First-principles data

* dissociation step *SiH3CH2CHCH2 → *CH2CHCH2 + *SiH3 on the (110) facet of CoSi2 terminated by both Co and Si: harmonic transition-state theory on rev-vdW-DF2 (remark: this method missed its lab check on barriers; the path may rise further; it probably has a faster way to split; only an estimate, as no saddle converged) log10 of the forward rate constant in s⁻¹ (200 °C) 1.9, log10 of the forward rate constant in s⁻¹ (300 °C) 3.7, log10 of the forward rate constant in s⁻¹ (400 °C) 4.9, log10 of the backward rate constant in s⁻¹ (300 °C, per site at unit coverages) -0.6, log10 of the reaction probability per collision from the gas (300 °C) -3.0
* the reaction BH2OC(CH3)(CHC(CH3)(O))* → acac* + BH2* on Mo(110), acac: acetylacetonate: harmonic transition-state theory on optB88-vdW//rev-vdW-DF2 (remark: the same calculation in rev-vdW-DF2 missed its lab check on barriers; a lower, chelated state may have been missed) log10 of the forward rate constant in s⁻¹ (200 °C) 8.8, log10 of the forward rate constant in s⁻¹ (300 °C) 9.7, log10 of the forward rate constant in s⁻¹ (400 °C) 10.3
* dissociation of adsorbed CH3CHCH2 into adsorbed CH3CHCH and H on Ir(100): harmonic transition-state theory on rev-vdW-DF2 (remark: this method missed its lab check on barriers) log10 of the forward rate constant in s⁻¹ (200 °C) 10.6, log10 of the forward rate constant in s⁻¹ (300 °C) 11.0, log10 of the forward rate constant in s⁻¹ (400 °C) 11.4, log10 of the backward rate constant in s⁻¹ (300 °C, per site at unit coverages) 7.1, log10 of the reaction probability per collision from the gas (300 °C) 0.0
* reaction Al(N(CH3)2)3* → Al(N(CH3)2)2* + N(CH3)2* on Al-terminated RuAl(100) precovered with 14.9 Al per nm², A = 1.61 nm²: harmonic transition-state theory on RPBE//rev-vdW-DF2 (remark: the surface itself rearranges; the layer is metastable; may be too fast, as any rise to the separated fragments isn't counted) log10 of the forward rate constant in s⁻¹ (200 °C) 4.8, log10 of the forward rate constant in s⁻¹ (300 °C) 6.3, log10 of the forward rate constant in s⁻¹ (400 °C) 7.4